[r²SCAN+rVV10] a 5-atom Ag cluster on monolayer h-BN, lowest heaped or upright form: r_min(Ag-Ag) within the cluster = 2.59 angstrom, closest contact with a surface N atom = 2.37 angstrom, cluster net charge from Bader analysis = 0.00 e, Hirshfeld-partitioned net spin moment on the supported cluster = 1.0 Bohr magnetons, cluster/support interaction energy with the isolated cluster kept at its adsorbed geometry (positive for attraction) = 1.09 eV
[r²SCAN+rVV10] Al(111)-supported Ag3 cluster, most stable isomer not lying flat on the surface: r_min(Ag-Ag) within the cluster = 2.67 angstrom, closest contact with a surface Al atom = 2.59 angstrom, Hirshfeld-partitioned net spin moment on the supported cluster = 0.0 Bohr magnetons, cluster/support interaction energy with the isolated cluster kept at its adsorbed geometry (positive for attraction) = 4.25 eV
[r²SCAN+rVV10] adsorbed silver cluster of 3 atoms on clean TiC(100), most stable isomer not lying flat on the surface: r_min(Ag-Ag) within the cluster = 2.65 angstrom, closest contact with a surface C atom = 2.16 angstrom, cluster net charge from Bader analysis = 0.13 e, Hirshfeld-partitioned net spin moment on the supported cluster = 0.0 Bohr magnetons, cluster/support interaction energy with the isolated cluster kept at its adsorbed geometry (positive for attraction) = 4.00 eV
[r²SCAN+rVV10] a 2-atom Ag cluster on bare TiN(100), lowest flat-lying form: r_min(Ag-Ag) within the cluster = 2.70 angstrom, closest contact with a surface Ti atom = 2.82 angstrom, cluster net charge from Bader analysis = -0.48 e, Hirshfeld-partitioned net spin moment on the supported cluster = 0.0 Bohr magnetons, cluster/support interaction energy with the isolated cluster kept at its adsorbed geometry (positive for attraction) = 1.84 eV